crystal; case; method; remark; change from the bulk in the spacing between cation layers 1 and 2 (counted from the surface, mean of both faces) [%]; change from the bulk in the spacing between cation layers 2 and 3 (counted from the surface, mean of both faces) [%]
freestanding rutile-type TiO2 (P42/mnm) nanosheet with (110) faces and a thickness of 4 cation layers; 2×1 lateral supercell (A = 38 Å²), top and bottom surfaces each carrying 2 NH3; r2SCAN+rVV10; not checked against measurements; 0.1; 2.2